* ordered MgSe0.2Te0.8 in I-4m2, no. 119, biaxially strained by -2% in the (001) plane: PBEsol+D3 strain energy 2.941 meV atom⁻¹, mean in-plane stress σ∥ (positive = tensile) -0.752 GPa
* L10 IrMn in P4/mmm, +1.5% uniaxial strain along [001]: LDA net magnetic moment μ 0.00 μB/atom